Computed values

Compound & Space group & Case & Functional & Workfunction [eV] \\
\hline
hafnium zirconium selenide HfZr$_{2}$Se$_{6}$ & - & P dopant on a Se site in a sheet, 1 of 24 replaced & RPBE & 5.5 \\
IrMoO5 & Amm2 & (010) surface, 5.9 Å film & r²SCAN & 5.6 \\